Simulation summary

Crystal & Space group & Case & Functional & Remark & Result \\
\hline
WFe & Cmmm & +2% uniaxial strain along [001] & WC & - & electronic DOS in a window of about ±0.4 eV centered on the Fermi energy 0.791 states/eV per atom; maximum spin magnetic moment on a single atom 1.927 μB \\
PdNi & P$\bar{6}$m2 & spins ferromagnetic & DFT-PBE & - & electronic DOS in a window of about ±0.4 eV centered on the Fermi energy 1.645 states/eV per atom; spin polarization ratio near the Fermi energy -69.36 %; maximum spin magnetic moment on a single atom 0.847 μB \\
Ti$_{3}$Nb$_{3}$Al$_{2}$C$_{4}$ & P3m1 & - & DFT-PBEsol & - & electronic DOS in a window of about ±0.4 eV centered on the Fermi energy 0.333 states/eV per atom \\
Ta$_{3}$FeS$_{6}$ & P6$_{3}$22 & - & DFT-PBEsol & - & electronic DOS in a window of about ±0.4 eV centered on the Fermi energy 0.365 states/eV per atom; spin polarization ratio near the Fermi energy 2.24 %; maximum spin magnetic moment on a single atom 0.405 μB \\
TaSe$_{2}$ & Pa$\bar{3}$ & - & DFT-r2SCAN & - & electronic DOS in a window of about ±0.4 eV centered on the Fermi energy 0.941 states/eV per atom \\
W3ReS4Se4 & P3m1, no. 156 & +2% biaxial strain in the (0001) plane, other dimensions held & r2SCAN+D3(BJ) & - & electronic DOS in a window of about ±0.4 eV centered on the Fermi energy 0.237 states/eV per atom; strain-induced change in total energy 8.105 meV atom⁻¹; mean biaxial stress (tension positive) 3.505 GPa \\
In3Al3N4As2 & P3m1 & -1.5% biaxial strain in the (0001) plane & DFT-r2SCAN & - & electronic DOS in a window of about ±0.4 eV centered on the Fermi energy 0.060 states/eV per atom; strain-induced change in total energy 5.577 meV atom⁻¹; mean biaxial stress (tension positive) -3.360 GPa \\
CrNbS$_{2}$O$_{10}$ & P4 & +1% uniaxial strain along [100] & DFT-PBEsol & doubtful & electronic DOS in a window of about ±0.4 eV centered on the Fermi energy 0.268 states/eV per atom; spin polarization ratio near the Fermi energy 48.82 % \\
TaW$_{2}$Mo$_{2}$C$_{5}$ & P3m1 & P3m1 order with 7% unlike pairs & DFT-r2SCAN & - & electronic DOS in a window of about ±0.4 eV centered on the Fermi energy 0.277 states/eV per atom \\
TaMo3 & Pmma & - & AM05 & - & electronic DOS in a window of about ±0.4 eV centered on the Fermi energy 0.494 states/eV per atom \\
C14 Fe$_{2}$Ta & - & on the lattice of Fe2W & DFT-PBE & doubtful & electronic DOS in a window of about ±0.4 eV centered on the Fermi energy 1.222 states/eV per atom; spin polarization ratio near the Fermi energy 1.53 %; maximum spin magnetic moment on a single atom 0.931 μB \\
FeSb & P6$_{3}$/mmc & spins alternating (10-10) planes & DFT-PBE & - & electronic DOS in a window of about ±0.4 eV centered on the Fermi energy 0.883 states/eV per atom; maximum spin magnetic moment on a single atom 1.659 μB; energy relative to the ferromagnetically initialized state -40.56 meV per Fe atom \\
WNb$_{2}$Mo$_{3}$Co$_{7}$ & R3m & +1.5% biaxial strain in the (11-20) plane, other dimensions held & DFT-r2SCAN & - & electronic DOS in a window of about ±0.4 eV centered on the Fermi energy 1.023 states/eV per atom; spin polarization ratio near the Fermi energy -25.89 %; maximum spin magnetic moment on a single atom 1.936 μB \\
ordered Cd$_{1.5}$Mg$_{0.5}$SnS$_{3}$ & P4mm & - & vdW-DF-cx & doubtful & electronic DOS in a window of about ±0.4 eV centered on the Fermi energy 0.128 states/eV per atom \\
MgCu$_{2}$O$_{3}$ & Cmc2$_{1}$ & - & DFT-PBEsol & - & electronic DOS in a window of about ±0.4 eV centered on the Fermi energy 0.795 states/eV per atom \\
CdCuW$_{2}$O$_{8}$ & P2 & - & DFT-PBE & doubtful & electronic DOS in a window of about ±0.4 eV centered on the Fermi energy 0.330 states/eV per atom \\
TiTa$_{2}$Al$_{9}$ & Fmmm & +0.5% biaxial strain in the (001) plane & DFT-PBEsol & - & electronic DOS in a window of about ±0.4 eV centered on the Fermi energy 0.267 states/eV per atom; strain-induced change in total energy 0.796 meV atom⁻¹; mean biaxial stress (tension positive) 1.637 GPa \\
AuAg9In2 & Cmmm & -1.6% uniaxial strain along [100] & DFT-PBEsol & - & electronic DOS in a window of about ±0.4 eV centered on the Fermi energy 0.285 states/eV per atom; σ (uniaxial, tension positive) -2.334 GPa \\
SnZrNb$_{2}$O$_{8}$ & Pmm2 & on the lattice of SnZrTi2O8 & DFT-PBEsol & doubtful & electronic DOS in a window of about ±0.4 eV centered on the Fermi energy 0.481 states/eV per atom \\
WTi$_{2}$VSe$_{8}$ & Cmm2 & - & WC & - & electronic DOS in a window of about ±0.4 eV centered on the Fermi energy 0.663 states/eV per atom; spin polarization ratio near the Fermi energy 21.76 %; maximum spin magnetic moment on a single atom 1.320 μB \\
Ta$_{3}$CrN$_{4}$ & C2/m & at 10 GPa & DFT-PBEsol & - & electronic DOS in a window of about ±0.4 eV centered on the Fermi energy 0.362 states/eV per atom \\
Co$_{2}$Ni$_{3}$Si$_{10}$ & Immm & +2% biaxial strain in the (001) plane, other dimensions held & DFT-PBEsol & - & electronic DOS in a window of about ±0.4 eV centered on the Fermi energy 0.204 states/eV per atom; strain-induced change in total energy 12.34 meV atom⁻¹; mean biaxial stress (tension positive) 7.322 GPa \\
Co$_{3}$Te$_{4}$ & Fd$\bar{3}$m & - & LDA (VWN) & doubtful & electronic DOS in a window of about ±0.4 eV centered on the Fermi energy 0.653 states/eV per atom \\
Lu2CoAl8 & P4/mmm & at 3 GPa & DFT-PBE & - & electronic DOS in a window of about ±0.4 eV centered on the Fermi energy 0.306 states/eV per atom \\